{"formula": "rhombohedral Cd₄ZnTe₅ (cadmium zinc telluride)", "sg": "R3m", "case": "temperature: 600, bands: hse06, doping: 21", "xc": "Boltzmann transport with scattering in proportion to the density of states (r2SCAN's bands fitted to HSE06's, without spin-orbit coupling)", "Seebeck coefficient with 10²¹ holes per cm³ at 600 K, with scattering in proportion to the density of states [μV/K]": 51.7}